Calculated properties

D022 VPt3 (I4/mmm), In substituting for V, 1 in 9 by DFT-r2SCAN → average DOS within approximately ±0.4 eV of the Fermi level 0.861 states/eV per atom, spin polarisation of the electronic states near the Fermi level 32.24 %
RuLa3Te(010) surface (C2/m, monoclinic), slab thickness = 6.5 Å by DFT-r2SCAN → surface energy per unit area 0.85 J/m2
PdScLa2O6 (C2/m, monoclinic) by DFT-r2SCAN (remark: doubtful: the average over energy may be far from the value at the Fermi level itself, and can even change the other way) → average DOS within approximately ±0.4 eV of the Fermi level 0.248 states/eV per atom
Mo2Ti (Fd-3m, cubic) by SOGGA11 → average DOS within approximately ±0.4 eV of the Fermi level 0.728 states/eV per atom
In2BiSb3Te9 (P1, triclinic) by SG4 → average DOS within approximately ±0.4 eV of the Fermi level 0.290 states/eV per atom
HgCd4S4Se (Cm, monoclinic) by DFT-HSE06 → calculated Eg (direct) 1.459 eV
SrH2S2 (P-3m1), sheet, 1 layer by rVV10 → ionization potential (IP) 5.38 eV
Ga3NiMg2(010) surface (Cmcm, orthorhombic), slab thickness = 12.7 Å by DFT (LDA) (remark: doubtful: it includes the strain energy of another functional's geometry) → surface energy per unit area 1.21 J/m2